PBE+D3(BJ) gives the S<sub>Se</sub><sup>×</sup> defect (site 2 of 7) in trigonal Mo2 S1 Se7 W2 in P3m1, #156 (36-atom cell, chemical potentials of the pure elements) an E<sub>f</sub> of -0.47 eV. DFT (PBE) predicts that the V<sub>Al</sub><sup>×</sup> defect (site 2 of 2) in trigonal Al1 Ga1 In1 N3 in P3m1, #156 (36-atom cell, chemical potentials of the pure elements) has an E<sub>f</sub> of 7.96 eV. PET-OMAD-S (machine-learned potential) predicts that the V<sub>Ag</sub><sup>×</sup> defect in cubic silver in Fm-3m, #225 (27-atom cell, chemical potentials of the pure elements) has an E<sub>f</sub> of 1.00 eV. In experiments on Ag (fcc, Fm-3m), the vacancy formation energy is 1.1 eV. DFT (PBE) gives the Sn<sub>Ge</sub><sup>×</sup> defect in orthorhombic Ge2 Hf1 O8 Sn1 in C222, #21 (36-atom cell, chemical potentials of the pure elements) an E<sub>f</sub> of -0.12 eV.